Computed values

formula & space group & case & functional & result \\
\hline
HfTi$_{3}$N$_{4}$Cl$_{4}$ & #35 & - & vdW-DF-cx & energy of formation -2.00 eV per atom \\
Mg$_{2}$ZrTiS$_{6}$ & #146 & -2% [11$\bar{2}$0] uniaxial strain & PBE & mean transverse strain 0.639 % \\
HfTiS4 & P-4m2 & - & HSEsol & theoretical smallest direct gap 1.082 eV \\
PtSiCSn & R3m & at 16 GPa & rev-vdW-DF2 & volume 14.1 Å³ per atom \\